Crystal	Symmetry	Method	Result
TiSc2	C2/m, #12	DFT-r2SCAN	average QTAIM atomic volume of Sc 17.0 Å³; average QTAIM atomic volume of Ti 33.1 Å³
In2Zn2O5	R3m, #160	DFT-r2SCAN	average QTAIM atomic volume of Zn 11.0 Å³; average QTAIM atomic volume of In 12.5 Å³; average QTAIM atomic volume of O 13.8 Å³
MoCr3Rh4	I4/mmm	DFT-r2SCAN	average QTAIM atomic volume of Mo 13.5 Å³; average QTAIM atomic volume of Cr 10.5 Å³; average QTAIM atomic volume of Rh 16.4 Å³
ZnPd9Ni2	P4/mmm, #123	DFT-r2SCAN	average QTAIM atomic volume of Ni 11.1 Å³; average QTAIM atomic volume of Pd 15.2 Å³; average QTAIM atomic volume of Zn 11.1 Å³
Y8PTe3Se3	R-3m, #166	r2SCAN+rVV10	average QTAIM atomic volume of Y 19.4 Å³; average QTAIM atomic volume of P 31.0 Å³; average QTAIM atomic volume of Te 41.3 Å³; average QTAIM atomic volume of Se 33.1 Å³
CoFe5	P-1, #2	DFT-r2SCAN	average QTAIM atomic volume of Fe 11.5 Å³; average QTAIM atomic volume of Co 11.8 Å³
MgGe2Te3	Immm, #71	r2SCAN+rVV10	average QTAIM atomic volume of Mg 7.0 Å³; average QTAIM atomic volume of Ge 19.8 Å³; average QTAIM atomic volume of Te 37.0 Å³
Rb2As2Se3S	P1	r2SCAN+rVV10	average QTAIM atomic volume of Rb 29.1 Å³; average QTAIM atomic volume of As 24.5 Å³; average QTAIM atomic volume of Se 37.9 Å³; average QTAIM atomic volume of S 35.7 Å³